tetragonal InLiPo2 in No. 122 by r²SCAN+rVV10 -> bulk modulus B 25 GPa
monoclinic C9Cr5NaSe8 in No. 12 by DFT-PBEsol -> bulk modulus B 46 GPa